DFT results

transition-state theory on rev-vdW-DF2//r²SCAN+rVV10 gives the reaction Ru(C6H6)(chd) → Ru(C6H6)* + chd (with further changes of bonds; Ru(C6H6)(chd) = (benzene)(1,3-cyclohexadiene)ruthenium) on amorphous SiO₂ with 4.1×10¹⁴ OH/cm² (1.45 nm² supercell, gas pressure 10 Pa) (remark: this method missed its lab check on sticking probabilities; a lower path may exist; an upper limit; one patch of a glass that a learned potential made; other bonds change too; the adsorbed product is no minimum; the products lie above the transition state; the slab has a lower form) a log10(r_net / s⁻¹) per site at 150 °C, competing reactions neglected of -9.2, a log10(r_net / s⁻¹) per site at 250 °C, competing reactions neglected of -7.6, a log10(r_net / s⁻¹) per site at 350 °C, competing reactions neglected of -6.5 and a log10(r_net / s⁻¹) per site at 450 °C, competing reactions neglected of -5.8. transition-state theory on r²SCAN+rVV10 predicts that the reaction Hf(NMe2)4 → Hf(NMe2)3* + NMe2* (Hf(NMe2)4 = tetrakis(dimethylamido)hafnium) at a full inhibitor layer of 1,2,4-triazole (bound by triazole → C2H3N3*; 3.8 per nm²), less one molecule per cell, on bare Ru(0001) slab (1.57 nm² supercell, gas pressure 10 Pa) (remark: not checked against measurements; from a constrained structure, not a true saddle; the inhibitors move aside, over an unknown barrier; the product can fall back, so it assumes a further step that takes 1 s; the rate leaves out the wait in a deeper state, so may be far too fast; the top may be a constrained point on the way into the layer; with estimated vibrations) has a log10(r_net / s⁻¹) per site at 150 °C, competing reactions neglected of 4.1, a log10(r_net / s⁻¹) per site at 250 °C, competing reactions neglected of 1.7 and a log10(r_net / s⁻¹) per site at 350 °C, competing reactions neglected of -1.8. transition-state theory on rev-vdW-DF2//r²SCAN+rVV10 gives the reaction MeSH → SMe* + H* (by S-H scission, with the H going to the surface's N; MeSH = methanethiol) on clean TiN (100) facet (1.16 nm² supercell, gas pressure 10 Pa) (remark: this method missed its lab check on sticking probabilities; the product can fall back, so it assumes a further step that takes 1 s; with estimated vibrations) a log10(r_net / s⁻¹) per site at 150 °C, competing reactions neglected of -5.8, a log10(r_net / s⁻¹) per site at 250 °C, competing reactions neglected of -7.1, a log10(r_net / s⁻¹) per site at 350 °C, competing reactions neglected of -8.0 and a log10(r_net / s⁻¹) per site at 450 °C, competing reactions neglected of -8.6. transition-state theory on rev-vdW-DF2//r²SCAN+rVV10 predicts that the reaction [C7H5O]* + HfCp(NMe2)3 → NMe2* + [C7H5O]Hf(C5H5)(NMe2)2* (HfCp(NMe2)3 = (cyclopentadienyl)tris(dimethylamido)hafnium) at a full inhibitor layer of benzaldehyde (bound by benzaldehyde → C7H5O* + ½ H2; 2.0 per nm²) on bare W(110) slab (1.48 nm² supercell, gas pressure 10 Pa) (remark: not checked against measurements; with estimated vibrations) has a log10(r_net / s⁻¹) per site at 150 °C, competing reactions neglected of -18.4, a log10(r_net / s⁻¹) per site at 250 °C, competing reactions neglected of -16.3 and a log10(r_net / s⁻¹) per site at 350 °C, competing reactions neglected of -14.8. transition-state theory on HSE06-D3(BJ)//r²SCAN+rVV10 gives the reaction N-H* + HfCl4 → N-HfCl3* + HCl at a full inhibitor layer of CF3COOH (bound by CF3COOH + NH2* → C2O2F3* + NH3; 3.4 per nm²) on amorphous Si₃N₄, surface groups: 4.3 NH₂/nm² + 4.3 NH/nm² (1.16 nm² supercell, gas pressure 10 Pa) (remark: not checked against measurements; from a constrained structure, not a true saddle; its edge-sharing tetrahedra may be unusually reactive; one patch of a glass that a learned potential made; the slab has a lower form; with estimated vibrations) a log10(r_net / s⁻¹) per site at 150 °C, competing reactions neglected of -6.1, a log10(r_net / s⁻¹) per site at 250 °C, competing reactions neglected of -5.3 and a log10(r_net / s⁻¹) per site at 350 °C, competing reactions neglected of -4.8. transition-state theory on r²SCAN+rVV10 gives the reaction [C4H9S]* + Ru(tmm)(CO)3 → [C4H9S]Ru(tmm)(CO)2* + CO (Ru(tmm)(CO)3 = tricarbonyl(trimethylenemethane)ruthenium) at a full inhibitor layer of diethyl sulfide (bound by Et2S → C4H9S* + ½ H2; 2.7 per nm²) on bare Cu(111) slab (1.48 nm² supercell, gas pressure 10 Pa) (remark: not checked against measurements; an unconfirmed saddle; the separated products may be too high; with estimated vibrations) a log10(r_net / s⁻¹) per site at 150 °C, competing reactions neglected of -15.0, a log10(r_net / s⁻¹) per site at 250 °C, competing reactions neglected of -12.2 and a log10(r_net / s⁻¹) per site at 350 °C, competing reactions neglected of -10.4. transition-state theory on ωB97M-V//r²SCAN+rVV10 gives the reaction [C2H3O2]* + Mo(MeCp)(CO)2(NO) → [C2H3O2]Mo(MeCp)(CO)(NO)* + CO (Mo(MeCp)(CO)2(NO) = dicarbonyl(methylcyclopentadienyl)(nitrosyl)molybdenum) at a full inhibitor layer of acetic acid (bound by AcOH + OH* → C2H3O2* + H2O; 5.4 per nm²) on amorphous Al2O3 with 7.2 OH per nm² (1.11 nm² cell, gas at 10 Pa) (remark: not checked against measurements; from a constrained structure, not a true saddle; one patch of a glass that a learned potential made; the reference layer relaxed to a lower form; the slab has a lower form; with estimated vibrations) a log10(r_net / s⁻¹) per site at 150 °C, competing reactions neglected of -11.7, a log10(r_net / s⁻¹) per site at 250 °C, competing reactions neglected of -9.9 and a log10(r_net / s⁻¹) per site at 350 °C, competing reactions neglected of -8.7. transition-state theory on optB88-vdW//r²SCAN+rVV10 gives the reaction C6H11* + H2 → C6H12 + H* at a full inhibitor layer of 3-hexyne (bound by hexyne + H* → C6H11*; 2.5 per nm²) on amorphous HfO₂ with 6.7×10¹⁴ OH/cm² (1.19 nm² supercell, gas pressure 10 Pa) (remark: r2SCAN+rVV10 missed its lab check on layers' densities and losses; a higher saddle may lie on the way; one patch of a glass that a learned potential made; with estimated vibrations) a log10(r_net / s⁻¹) per site at 150 °C, competing reactions neglected of -32.2, a log10(r_net / s⁻¹) per site at 250 °C, competing reactions neglected of -25.4, a log10(r_net / s⁻¹) per site at 350 °C, competing reactions neglected of -20.9 and a log10(r_net / s⁻¹) per site at 450 °C, competing reactions neglected of -17.6. transition-state theory on r²SCAN+rVV10 predicts that the reaction [C2H3O2]* + Ru(tmm)(CO)3 → [C2H3O2]Ru(tmm)(CO)2* + CO (Ru(tmm)(CO)3 = tricarbonyl(trimethylenemethane)ruthenium) at a full inhibitor layer of acetic acid (bound by AcOH + OH* → C2H3O2* + H2O; 4.5 per nm²), less one molecule per cell, on hydroxylated m-ZrO₂(-111), bridging OH coverage 4.5 nm⁻² (1.33 nm² supercell, gas pressure 10 Pa) (remark: not checked against measurements; an unconfirmed saddle; with estimated vibrations) has a log10(r_net / s⁻¹) per site at 150 °C, competing reactions neglected of -14.4, a log10(r_net / s⁻¹) per site at 250 °C, competing reactions neglected of -11.7 and a log10(r_net / s⁻¹) per site at 350 °C, competing reactions neglected of -9.9. transition-state theory on r²SCAN+rVV10 gives the reaction N-H* + Hf(OtBu)4 → N-Hf(OtBu)3* + tBuOH (Hf(OtBu)4 = tetrakis(tert-butoxo)hafnium) on AlN(0001) with 3/4 ML NH₂ and 1/4 ML NH₃ on the top-layer Al atoms (1.00 nm² supercell, gas pressure 10 Pa) (remark: this method missed its lab check on sticking probabilities; crowded by its periodic images; the polar slab has an unscreened field) a log10(r_net / s⁻¹) per site at 150 °C, competing reactions neglected of -7.3, a log10(r_net / s⁻¹) per site at 250 °C, competing reactions neglected of -7.2, a log10(r_net / s⁻¹) per site at 350 °C, competing reactions neglected of -7.3 and a log10(r_net / s⁻¹) per site at 450 °C, competing reactions neglected of -7.3.